Simulation summary

Li₂Ga₂SSe₃ (P3m1)
functional: PET-OMat-S (machine-learned potential)
remark: doubtful: it includes the strain energy of another functional's geometry
formation energy: -0.54 eV per atom

Cs₂FCl (P4/mbm)
functional: PBEsol
formation energy: -2.30 eV per atom

TaNbSb2O10 (Pm)
functional: r2SCAN
remark: doubtful: it includes the strain energy of another functional's geometry
formation energy: -2.16 eV per atom

Sc₂YN₃ (Immm)
functional: rVV10
remark: doubtful: it includes the strain energy of another functional's geometry
formation energy: -1.92 eV per atom

Al₃NiN (Pm3̄m)
functional: PBEsol
remark: doubtful
formation energy: -0.25 eV per atom

NaLi3H4 (Pmmm)
functional: PBEsol
formation energy: -0.34 eV per atom

Fe2CoNi2 (R-3m)
functional: LDA
remark: doubtful: it includes the strain energy of another functional's geometry
formation energy: 0.04 eV per atom

AlB₅N₄P₂ (Cm)
functional: LDA
formation energy: -0.71 eV per atom

Na₆CS (P6̄m2)
functional: MACE-MPA-0 (machine-learned potential)
formation energy: 0.12 eV per atom

LiGaGe-type lithium zinc antimonide
functional: PBE
remark: doubtful: it includes the strain energy of another functional's geometry
formation energy: -0.36 eV per atom

TaLiS2 (P63/mmc)
functional: PBE
formation energy: -1.06 eV per atom

MgSiN2 (P3m1)
functional: SevenNet-l3i5 (machine-learned potential)
formation energy: -0.85 eV per atom

VReSe4 (P-6m2)
functional: revPBE
remark: doubtful: it includes the strain energy of another functional's geometry
formation energy: -0.31 eV per atom

rock-salt boron nitride
functional: rVV10
formation energy: 0.62 eV per atom
observed: BN (hexagonal, P63/mmc): formation enthalpy = -60.2 kcal/mol (298 K, fluorine combustion calorimetry)

CrMoN₂ (P3̄m1)
functional: PW91
remark: doubtful: it includes the strain energy of another functional's geometry
formation energy: -0.69 eV per atom

Tl₃I₂Br (P6̄m2)
functional: PBE
formation energy: -0.82 eV per atom

Hf₂SnSiO₈ (I4̄m2)
functional: SevenNet-l3i5+D3(BJ) (machine-learned potential)
formation energy: -2.82 eV per atom

Fe₃GaBi (R3̄m)
functional: r2SCAN
remark: doubtful: it includes the strain energy of another functional's geometry
formation energy: 0.16 eV per atom

Co₂PtNi₂ (R3m)
functional: SevenNet-l3i5 (machine-learned potential)
formation energy: 0.04 eV per atom

L12 LaSn3 (Pm-3m)
functional: PBEsol
formation energy: -0.61 eV per atom
observed: formation enthalpy = -60.6 kcal/mol (AuCu3 type)

Sn6GePb9 (R3m)
functional: r2SCAN+rVV10
remark: doubtful: it includes the strain energy of another functional's geometry
formation energy: 0.20 eV per atom

Re4S5Te3 (Pm)
functional: SevenNet-0 (machine-learned potential)
remark: doubtful: it includes the strain energy of another functional's geometry
formation energy: -0.26 eV per atom

InGa₃S₄ (P3m1)
functional: LDA
remark: doubtful: it includes the strain energy of another functional's geometry
formation energy: -0.72 eV per atom

Cs₃Cl₂Br (Immm)
functional: PBE
formation energy: -1.95 eV per atom